Simulation summary

r²SCAN+rVV10 predicts that strontium-doped Hf0.5Zr0.5O2, monoclinic P21/c polymorph, 3.12% cation-site substitution, 1.56% of O sites vacant as compensation (polar-phase (111) in-plane lattice, ε∥ = +2%, this phase in its lowest-energy epitaxial orientation, single quasirandom Zr16Hf15SrO63 supercell) has an average Born effective charge of Sr of 2.68 e, an average Born effective charge of Hf of 5.18 e, an average Born effective charge of Zr of 5.25 e and an average Born effective charge of O of -2.61 e.
r²SCAN+rVV10 predicts that strontium-doped HfO2, monoclinic P21/c polymorph, 3.12% cation-site substitution, 1.56% of O sites vacant as compensation (polar-phase (001) in-plane lattice, ε∥ = +3%, this phase in its lowest-energy epitaxial orientation, single quasirandom Hf31SrO63 supercell) has an average Born effective charge of Sr of 2.67 e, an average Born effective charge of Hf of 5.10 e and an average Born effective charge of O of -2.55 e.
r²SCAN+rVV10 gives polar orthorhombic (Pca21) HfO2 with Sr on 6.25% of the cation sites and compensating vacancies on 3.12% of the O sites ((111) film at 0% biaxial strain, one quasi-random Hf30Sr2O62 cell) an average Born effective charge of Sr of 2.65 e, an average Born effective charge of Hf of 5.14 e and an average Born effective charge of O of -2.57 e.
r²SCAN+rVV10 predicts that strontium-doped ZrO2, monoclinic P21/c polymorph, 3.12% cation-site substitution, 1.56% of O sites vacant as compensation (polar-phase (001) in-plane lattice, ε∥ = +2%, this phase in its lowest-energy epitaxial orientation, single quasirandom Zr31SrO63 supercell) has an average Born effective charge of Sr of 2.68 e, an average Born effective charge of Zr of 5.27 e and an average Born effective charge of O of -2.64 e.
r²SCAN+rVV10 gives strontium-doped Hf0.75Zr0.25O2, monoclinic P21/c polymorph, 3.12% cation-site substitution, 1.56% of O sites vacant as compensation (unstressed, disorder represented by a single Hf23Zr8SrO63 quasirandom cell) an average Born effective charge of Sr of 2.67 e, an average Born effective charge of Hf of 5.14 e, an average Born effective charge of Zr of 5.20 e and an average Born effective charge of O of -2.58 e.